First-principles data

Experiment gives unstrained CuGaSe2 (chalcopyrite, I-42d) a band gap of 1.63 eV (298 K, one of two listed values). When chalcopyrite CGSe ((100) biaxial strain, ε = +0.5%) is calculated with HISS, the calculated band gap is 1.95 eV.